Simulation summary

trigonal SiSnTe3 (10-13) [P-31m] by r2SCAN+rVV10 -> work function 5.04 eV